Simulation summary

PET-OMat-S (machine-learned potential) gives intermetallic RuZnCd₅ (Immm, orthorhombic) (remark: doubtful: the cell and its end members may not have kept one structure) an energy of mixing from RuZn6 and RuCd6 in the Fm-3m structure of 36.57 meV/atom. r²SCAN predicts that the neutral S vacancy (next to 3 Cd and 1 Zn) in CdZn₃S₃Se (P3m1, trigonal) (32 atoms/cell) has a mean outward shift of the defect site's first shell of neighbours of -0.239 Å and a largest shift of a host atom of 0.492 Å. HSE predicts that BaPdO₃ (barium palladium oxide) (C2/m, monoclinic) has a calculated band gap of 3.19 eV. r²SCAN gives Cr on the Mn site in intermetallic Hf₃Mn₂Ir (P4/mmm, tetragonal) (1 out of 8) a lattice constant a of 3.193 Å, a lattice constant c of 9.594 Å, a mean distance from the doped site to its 8 nearest neighbours of 2.787 Å and a change in volume per atom of 0.835 %. HSE predicts that intermetallic Zr₆AuAg (I4/mmm, tetragonal) has a density of states within about 0.2 eV of the Fermi level of 0.641 states/eV per atom. GGA-PBEsol gives Na₃LiNpO₅ (sodium lithium neptunium oxide) (Cm, monoclinic) (remark: doubtful) a mean electron mass of 4.00 electron masses. r²SCAN+D3(BJ)-ATM predicts that the (100) facet of intermetallic Ca₂Mg₅Y (I4/mmm, tetragonal) (13.3 Å thick) has a surface energy of 0.83 J/m². WC gives the neutral Ga vacancy in a sheet of GaSF (48 atoms/cell) a net spin moment of the cell of 3 μB and a largest spin moment on one atom of 0.475 μB. r²SCAN predicts that neutral antisite Al on the Ru sublattice in intermetallic RuNi₂Al₃ (P3̄m1, trigonal) (36 atoms/cell) has a mean outward shift of the defect site's first shell of neighbours of 0.086 Å and a largest shift of a host atom of 0.097 Å. optB88-vdW predicts that a neutral P-on-Sb antisite in GaAlPSb (P2/m) (32-atom cell, from the pure elements) (remark: doubtful: it includes the strain energy of another functional's geometry) has a defect formation energy of -1.08 eV. GGA-PBEsol gives a (100) film of ScNi2B2C (about 8 Å thick (on the ordered crystal's own axes)) a density of states within about 0.2 eV of the Fermi level of 0.570 states/eV per atom. HISS predicts that the (112̄0) facet of CaYCu₂Ge₂ (calcium yttrium copper germanide) (P3̄m1, trigonal) (4.2 Å thick) (remark: doubtful: it includes the strain energy of another functional's geometry) has a surface energy of 1.26 J/m². AM05 gives a neutral Ru-on-Si antisite (11-fold site) in Ru2Ni5Ge2Si2 (P3m1) (33-atom cell) a density of states within about 0.4 eV of the Fermi level of 0.702 states/eV per atom. r²SCAN predicts that Sb on the Ge site in Pt₃Ge₂Si₂ (P1̄, triclinic) (1 out of 10) has a density of states within about 0.4 eV of the Fermi level of 0.281 states/eV per atom. HSE06+D3(BJ) predicts that In₂Ga₄Te₃S₃ (Cm, monoclinic) has a mean electron mass of 0.29 electron masses. BEEF-vdW predicts that Ta on the Zn site in zinc-blende ZnS (1 out of 27) (remark: doubtful: the moment doesn't fit the electron count, so bands are partly filled on this k-mesh) has a net spin moment of the cell of 1.437 μB and a largest spin moment on one atom of 0.866 μB.